crystal, space group, functional, remark, result
SrAuScSe3, P21/m, DFT (r2SCAN), -, elastic stiffness constant C44 26.1 GPa; elastic stiffness constant C55 17.9 GPa; elastic stiffness constant C66 40.7 GPa; elastic stiffness constant C15 -6.7 GPa; elastic stiffness constant C25 3.2 GPa; elastic stiffness constant C35 6.2 GPa
GaSb3Se6, Cmc21, r2SCAN+rVV10, elastically unstable, elastic stiffness constant C11 54.1 GPa; elastic stiffness constant C12 8.1 GPa; elastic stiffness constant C13 13.9 GPa; elastic stiffness constant C22 31.6 GPa; elastic stiffness constant C23 8.8 GPa; elastic stiffness constant C33 32.0 GPa